PBEsol+DMFT run on Mn₂Fe₃Pt₅ (space group P4/mmm) (remark: not the ground state) finished: largest local d moment surviving at long times in the paramagnet = 3.798 Bohr magnetons, maximum short-time (τ = 0) d-shell moment = 3.926 Bohr magnetons
PBEsol+DMFT run on Hf₂Zr₂NbS₁₀ (space group P3m1), at 1.5 GPa finished: largest local d moment surviving at long times in the paramagnet = 0.270 Bohr magnetons, maximum short-time (τ = 0) d-shell moment = 1.690 Bohr magnetons, ratio of the quasiparticle effective mass to the band mass = 1.194
PBEsol+DMFT run on MnGa₂ (space group I4/mmm) finished: largest local d moment surviving at long times in the paramagnet = 1.307 Bohr magnetons, maximum short-time (τ = 0) d-shell moment = 2.311 Bohr magnetons, ratio of the quasiparticle effective mass to the band mass = 2.548
PBEsol+DMFT run on Hf₆ZrTiN₂ (space group P4/mmm) finished: largest local d moment surviving at long times in the paramagnet = 0.380 Bohr magnetons, maximum short-time (τ = 0) d-shell moment = 1.656 Bohr magnetons, ratio of the quasiparticle effective mass to the band mass = 1.100